DFT results

r²SCAN+rVV10 on rev-vdW-DF2 geometries predicts that an ordered monolayer of the thiol C12H26S (R-SH → RS* + ½ H2, R = dodecyl) on Al(111) (clean surface) (4.15 molecules per square nanometre, with 2 in the computational cell) (remark: not checked against measurements) has a Φ_bare of 4.15 eV.